Computed values

According to PBEsol+DMFT, vanadium at the Co position in Co2MnSn in Fm-3m (1-in-16 replacement) has a long-time d-shell moment in the paramagnet (maximum over sites) of 3.567 μ_B and a max. instantaneous d moment of 3.712 μ_B.
At the PBEsol+DMFT level, AlMn in P4/mmm shows a long-time d-shell moment in the paramagnet (maximum over sites) of 2.261 μ_B and a max. instantaneous d moment of 2.756 μ_B.
According to PBEsol+DMFT, Cl_S in ordered W0.5Mo0.5S0.5Se1.5 in Pmm2 (1-in-8 replacement) has a long-time d-shell moment in the paramagnet (maximum over sites) of 0.403 μ_B and a max. instantaneous d moment of 1.792 μ_B.
According to PBEsol+DMFT, Fe3ZnAl4 in P4/mmm has a long-time d-shell moment in the paramagnet (maximum over sites) of 1.132 μ_B and a max. instantaneous d moment of 1.938 μ_B.
According to PBEsol+DMFT, Cu_In in InPd3 in Pm-3m (25% Cu doping) has a long-time d-shell moment in the paramagnet (maximum over sites) of 0.041 μ_B and a max. instantaneous d moment of 0.660 μ_B.
At the PBEsol+DMFT level, Sr2MnAsO6 in I4/m shows a long-time d-shell moment in the paramagnet (maximum over sites) of 3.768 μ_B and a max. instantaneous d moment of 3.883 μ_B.
According to PBEsol+DMFT, the GaGeMn (001) surface in I4/mmm (23.0-Å-thick slab) has a long-time d-shell moment in the paramagnet (maximum over sites) of 2.166 μ_B and a max. instantaneous d moment of 2.738 μ_B.
According to PBEsol+DMFT, AlFeSi in I4mm has a long-time d-shell moment in the paramagnet (maximum over sites) of 0.607 μ_B and a max. instantaneous d moment of 1.688 μ_B.
According to PBEsol+DMFT, FeLiO6Sn2 in C2/c (remark: not the ground state) has a long-time d-shell moment in the paramagnet (maximum over sites) of 4.726 μ_B and a max. instantaneous d moment of 4.752 μ_B.
According to PBEsol+DMFT, Re_Mn (12-fold site) in C6Mn23 in Fm-3m (1-in-23 replacement) has a long-time d-shell moment in the paramagnet (maximum over sites) of 1.270 μ_B and a max. instantaneous d moment of 2.478 μ_B.
At the PBEsol+DMFT level, a neutral Mg vacancy in MgCo6GaC2 in Fm-3m (40-atom cell) shows a long-time d-shell moment in the paramagnet (maximum over sites) of 0.416 μ_B and a max. instantaneous d moment of 1.480 μ_B.
According to PBEsol+DMFT, a neutral Fe-on-Ge antisite in Fe6BGe2 in P-62m (27-atom cell) has a long-time d-shell moment in the paramagnet (maximum over sites) of 1.759 μ_B and a max. instantaneous d moment of 2.280 μ_B.
At the PBEsol+DMFT level, Co_Ta× (site 2 of 2) in ordered Ta0.75Nb0.25Co3 in P-6m2 (cell size N_atoms = 48) shows a long-time d-shell moment in the paramagnet (maximum over sites) of 0.510 μ_B.
At the PBEsol+DMFT level, Nb2S6W in C2/m shows a long-time d-shell moment in the paramagnet (maximum over sites) of 0.080 μ_B, a max. instantaneous d moment of 1.664 μ_B and a quasiparticle mass renormalisation of 1.039.
According to PBEsol+DMFT, the CoRh2Se6 (100) surface in C2/m (9.1-Å-thick slab) has a long-time d-shell moment in the paramagnet (maximum over sites) of 0.311 μ_B, a max. instantaneous d moment of 1.440 μ_B and a quasiparticle mass renormalisation of 1.289.
At the PBEsol+DMFT level, Ni3Fe5 in Cmmm shows a long-time d-shell moment in the paramagnet (maximum over sites) of 1.797 μ_B and a max. instantaneous d moment of 2.366 μ_B.